## BaCI in P-3m1
SCAN results
calculated VBM–CBM gap: 3.07 eV

## Ge1 S2 in P-3m1
r2SCAN results
shear modulus μ: 21 GPa
elastic modulus: 51 GPa
measured: Ge1 S2 (amorphous): shear modulus 6.06 GPa (glass, listed for glass transition range), Young's modulus 20 GPa

## Ge3 In2 Sb2 in Pm
r2SCAN+rVV10 results
average volume per atom: 29.5 Å3/atom

## Fe2WO6 (iron tungsten oxide) in Aea2
r2SCAN+U results
magnetic moment per atom: 0.00 μ_B/atom

## Sr2PbTe3 in Immm
r2SCAN+rVV10 results
calculated VBM–CBM gap: 1.98 eV

## Zr2Cr3Si5 (zirconium chromium silicide) in P63/mmc
r2SCAN results
remark: the magnetic order is undecided
largest atomic magnetic moment: 2.00 μ_B
magnetization: 0.00 T
magnitude of the spin polarisation P at the Fermi energy: 0.00 %

## C1 Mg1 O5 Si1 in Pc
r2SCAN+rVV10 results
formation enthalpy: -2.47 eV per atom

## BaSr2Tc3O9 (barium strontium technetium oxide) in I4/mmm, transition: Néel
HSE06 fit to orders results
MFA antiferromagnetic ordering temperature T_N by total-energy mapping with the HSE06 hybrid functional: 1319 K
θ_CW (HSE06, fit to magnetic configurations): -1848 K
magnon bandwidth W from a fit to HSE06 energies of magnetic configurations: 244 meV
spin-wave velocity (HSE06, total-energy mapping): 84.7 km s⁻¹

## Ta2CoZn intermetallic in C2/m, NM calculation
r2SCAN results
formation enthalpy: -0.07 eV per atom

## La3Ag3Al2 intermetallic in P21/m
r2SCAN results
formation enthalpy: -0.38 eV per atom

## CoPd2ZrO6 in Imma
r2SCAN+U results
average volume per atom: 11.8 Å3/atom

## Ag2CuSO3F4 in P1, (1-11) surface
r2SCAN results
surface energy per unit area: 0.19 J/m^2

## Sc2Co2In intermetallic in P4/mbm, double counting: fixed, bands: r2scan, kelvin: 600
r2SCAN+DMFT at 600 K with a fixed double counting, paramagnetic results
DMFT gap in the paramagnetic phase: 0.0 eV

## Sn2VO5 (tin vanadium oxide) in P21/c
r2SCAN+U+rVV10 results
theoretical density: 6.25 g/cm3
decomposition energy ΔE_d (compound minus competing phases): 21 meV atom⁻¹

## Ag2Bi3Te6 (silver bismuth telluride) in R-3m, NM calculation
r2SCAN+rVV10 results
theoretical density: 7.96 g/cm3
cohesive energy per atom: 2.82 eV per atom
total DOS at the Fermi energy: 0.489 per eV per atom

## Ba3BiP (barium bismuth phosphide) in Pnma
r2SCAN+rVV10 results
average volume per atom: 43.2 Å3/atom

## MgZrN2 (magnesium zirconium nitride) in I41/amd
r2SCAN results
theoretical density: 5.21 g/cm3
decomposition energy ΔE_d (compound minus competing phases): -112 meV atom⁻¹
cohesive energy per atom: 5.85 eV per atom

## Mg3 O5 Te1 in Pmn21
r2SCAN+rVV10 results
formation enthalpy: -2.30 eV per atom

## As2 K1 Mn4 Na1 Te2 in Amm2
HSE06 results
calculated minimum direct band gap: 1.57 eV

## Hf3N4 (hafnium nitride) in C2/m, NM calculation
r2SCAN results
theoretical density: 10.69 g/cm3
cohesive energy per atom: 7.34 eV per atom
measured: Hf3N4 (cubic (c-Hf3N4), I-43d): density 13.06 g/cm³

## Hf3SbAs2 in P63/mmc
r2SCAN results
shear modulus μ: 57 GPa
elastic modulus: 147 GPa

## Al2Sn2O5 (aluminum tin oxide) in P21
r2SCAN+rVV10 results
average volume per atom: 12.8 Å3/atom

## Au1 B1 S2 in Cc
r2SCAN results
formation enthalpy: -0.16 eV per atom

## B4 Be1 Nb2 Si1 V5 in P4/mcc, (112) facet
r2SCAN results
work function Φ: 3.83 eV